First-principles data

According to PBEsol, ZnCdMg2Se3S [Cm] has an average electron effective mass of 0.15 m₀.

At the OFR2 level, Cs3NaAu2AsP [Pm] shows a hole conductivity effective mass (directional harmonic mean) of 0.731 m₀.

At the r²SCAN level, Ga2Fe4VTa [I4/mmm] shows a ρ_calc of 10.22 g cm⁻³, a nearest-neighbor distance averaged over all atoms of 2.504 Å, a unit cell dimension a of 5.709 Å, a cell length c of 5.929 Å and an avg. NN distance at the Fe site (14 neighbors) of 2.670 Å.

According to r²SCAN, In2AlGa3As6 [P1] has a V/N of 24.5 Å³/atom.